At the DFT-LDA level, CrCo2Ge (space group Fm-3m) shows a net spin moment of 1.0 μ_B/atom.
According to WC, PtCr (space group Pmma) (-3% equibiaxial strain in (001)) has a net spin moment of 0.0 μ_B/atom.
According to DFT (r2SCAN), Fe6PtCo (space group P-6m2) (remark: not the ground state) has a net spin moment of 2.4 μ_B/atom.
At the DFT (PBEsol) level, FeBaSbO6 (space group P312) (AFM stacking of FM (10-10) layers) shows a net spin moment of 0.0 μ_B/atom.
According to OFR2, NiAg2GeSe4 (space group I-4) (AFM stacking of FM (110) layers) (remark: doubtful) has a net spin moment of 0.0 μ_B/atom.
According to DFT (PBEsol), MnAl (space group P4/mmm) (-2.25% uniaxial strain along [001]) has a net spin moment of 1.1 μ_B/atom.
At the hybrid DFT (HSE06) level, MnRb2CsO4 (space group I-42m) shows a net spin moment of 0.2 μ_B/atom.
At the mBEEF level, Co4Cu2AgIr (space group P3m1) shows a net spin moment of 1.0 μ_B/atom.
At the rMS-RPBEl level, InCoMn (space group I4mm) shows a net spin moment of 1.7 μ_B/atom.
According to DFT (PBEsol), Pb3CoSc3Ge2 (space group P-62m) has a net spin moment of 0.0 μ_B/atom.
According to vdW-DF-cx, Ca3RuFe2O9 (space group P4/mmm) has a net spin moment of 0.5 μ_B/atom.
At the MS0 level, RuFeBa3O8 (space group R3m) shows a net spin moment of 0.2 μ_B/atom.
At the LAK level, ordered MoIn0.5Ga0.5O4 (space group Imm2) shows a net spin moment of 0.2 μ_B/atom.
At the DFT (PBEsol) level, NiPd2Fe3 (space group Imma) (+1.6% equibiaxial strain in (001)) shows a net spin moment of 1.6 μ_B/atom.
At the PBEsol+SOC level, D019 GaFe3 (-1.5% equibiaxial strain in (0001)) shows a net spin moment of 1.6 μ_B/atom.
At the hybrid DFT (HSE06) level, ordered Cs1.5Rb0.5IrClBr5 (space group Pmm2) (at 2 gigapascals) (remark: doubtful: the run may have ended in a false, metastable or unconverged electronic or spin state) shows a net spin moment of 0.0 μ_B/atom.